r2SCAN meta-GGA gives Ta2Nb8Rh [C2/m] a calculated band-gap energy (incl. SOC) of 0.00 eV. HSE06 hybrid DFT gives B2 Hf1 Ni5 O10 [Pnma] a calculated band-gap energy (incl. SOC) of 4.54 eV. r2SCAN meta-GGA predicts that Ba1 Ga6 Ir4 [P-6m2] has a calculated band-gap energy (incl. SOC) of 0.00 eV. HSE06 hybrid DFT gives Ag2 Se2 Sn1 [R-3m] a calculated band-gap energy (incl. SOC) of 0.00 eV.